DFT results

r2SCAN run on TaNbWAl (space group P4mm), 1 + 1 superlattice finished: formation energy = -0.15 eV/atom
HSE06 run on tetragonal Cu3Pd (space group I4/mmm, No. 139) finished: formation energy = -0.15 eV/atom
vdW-DF3-opt1 run on monoclinic HfSe2TaTe2 (space group Cm, No. 8) (remark: doubtful: it includes the strain energy of another functional's geometry) finished: formation energy = -0.79 eV/atom
MACE-MPA-0 (machine-learned potential) run on rhombohedral BaFeLa2 (space group R3m, No. 160) finished: formation energy = 0.15 eV/atom
LDA run on Br2Cd, freestanding sheet finished: formation energy = -1.09 eV/atom
SevenNet-0 (machine-learned potential) run on orthorhombic CdPt5 (space group Cmmm, No. 65) finished: formation energy = -0.07 eV/atom
r2SCAN run on orthorhombic BaIrS2 (space group Cmcm, No. 63) finished: formation energy = -1.30 eV/atom
PET-OMat-S (machine-learned potential) run on VMoNi4 (space group Pmmn), 2 + 2 superlattice finished: formation energy = -0.16 eV/atom
HSE06 run on β-NV2 finished: formation energy = -1.09 eV/atom; vs experiment: formation enthalpy -264.5 kJ/mol, or -0.9138 eV/atom (298 K)
HSE06 run on Rb2K2AgAuP2 (space group Pm), 2 + 2 superlattice finished: formation energy = -0.42 eV/atom
r2SCAN run on Pt2Co3Cu3 (space group R-3m), 1 + 1 superlattice (remark: doubtful: it includes the strain energy of another functional's geometry) finished: formation energy = -0.05 eV/atom
PET-MAD-S 1.6 (machine-learned potential) run on monoclinic I2Pb3Se2 (space group C2/m, No. 12) finished: formation energy = -0.79 eV/atom
HSE06 run on Au6CuPdIn2 (space group P3m1), 1 + 1 superlattice (remark: doubtful: it includes the strain energy of another functional's geometry) finished: formation energy = -0.08 eV/atom
PET-OMat-S (machine-learned potential) run on tetragonal RuSi2 (space group P4/mmm, No. 123) finished: formation energy = -0.41 eV/atom; vs experiment: RuSi2 (phase not stated): formation enthalpy -16 kcal/mol (298 K)
LDA run on tetragonal AgAlPd2 (space group P4/mmm, No. 123) (remark: doubtful: it includes the strain energy of another functional's geometry) finished: formation energy = -0.61 eV/atom
WC run on tetragonal Li2RbSeTeTl (space group P4mm, No. 99), m/n superlattice, m = 1, n = 1 (remark: doubtful: it includes the strain energy of another functional's geometry) finished: formation energy = -0.92 eV/atom
LDA run on trigonal C2MoV (space group P3m1, No. 156), m/n superlattice, m = 2, n = 2 (remark: doubtful: it includes the strain energy of another functional's geometry) finished: formation energy = -0.16 eV/atom
HSE06 run on tetragonal NbTlZn2 (space group P4/mmm, No. 123) (remark: doubtful: it includes the strain energy of another functional's geometry) finished: formation energy = 0.05 eV/atom
PET-OMat-S (machine-learned potential) run on orthorhombic ordered Cs0.5Rb1.5PtBiSb (space group Amm2, No. 38), m/n superlattice, m = 1, n = 1 finished: formation energy = -0.38 eV/atom
LDA run on cubic Co4HfZn (space group F-43m, No. 216) (remark: doubtful: it includes the strain energy of another functional's geometry) finished: formation energy = -0.29 eV/atom
vdW-DF run on tetragonal Al2VZn (space group I-4m2, No. 119) (remark: doubtful: it includes the strain energy of another functional's geometry) finished: formation energy = -0.14 eV/atom
rev-vdW-DF2 run on monoclinic AuO2P (space group Pm, No. 6) finished: formation energy = -1.18 eV/atom
TM run on monoclinic ordered Zr0.5Ti0.5S2 (space group P2/m, No. 10) (remark: doubtful: it includes the strain energy of another functional's geometry) finished: formation energy = -1.52 eV/atom
MACE-MPA-0 (machine-learned potential) run on rhombohedral CoCr3Ta2 (space group R-3m, No. 166) finished: formation energy = -0.13 eV/atom
r2SCAN run on rhombohedral Cd2Ga2O5 (space group R3m, No. 160) finished: formation energy = -1.57 eV/atom
SOGGA run on Ni8N (space group Fm-3m) (remark: doubtful: it includes the strain energy of another functional's geometry) finished: formation energy = 0.01 eV/atom
HSE06 run on hexagonal GaPd2Zr (space group P6_3/mmc, No. 194) (remark: doubtful: it includes the strain energy of another functional's geometry) finished: formation energy = -0.91 eV/atom
r2SCAN run on trigonal ClCuINa (space group P3m1, No. 156) finished: formation energy = -1.12 eV/atom
HSE06 run on tetragonal FPbSbZn (space group P4/nmm, No. 129) (remark: doubtful: it includes the strain energy of another functional's geometry) finished: formation energy = -0.89 eV/atom
PBEsol run on Sr2AgHgBi2 (space group P3m1), 1 + 1 superlattice finished: formation energy = -0.59 eV/atom
SOGGA run on tetragonal Co2FePd3Pt2 (space group P4/nmm, No. 129), m/n superlattice, m = 2, n = 2 finished: formation energy = -0.02 eV/atom
r2SCAN run on trigonal CoPd6Zn (space group P-3m1, No. 164), m/n superlattice, m = 2, n = 2 (remark: doubtful: it includes the strain energy of another functional's geometry) finished: formation energy = -0.14 eV/atom